Computed values

At the DFT-HSE06 level, the Cu-N pair (Cu$_\text{Zn}$–N$_\text{O}$) in ZnO (zinc(II) oxide) (charge -1, spin 1/2, about C3v symmetry, nucleus: Zn with 1 N at 1.92 Å and 3 O at 2.01 to 2.03 Å, 3.09 Å from the atom with the most spin, mean of 3 alike) (remark: the isotropic part lacks core polarization) shows a ⁶⁷Zn principal hyperfine coupling constant (smallest in magnitude) of -4.22 MHz, a principal component of A(⁶⁷Zn) with the second-largest absolute value of -5.12 MHz and a ⁶⁷Zn HFC tensor eigenvalue of greatest magnitude of -7.03 MHz.